Calculated properties

Within r2SCAN meta-GGA, the N-doped Σ5 (310)[001] symmetric tilt grain boundary in bcc Mo (with 1.27 solute atoms per square nanometre) (remark: this method missed its lab check) is found to have an energy change on moving the solute from its most stable bulk Mo site to the most stable segregation site (negative if bound) of -1.88 eV.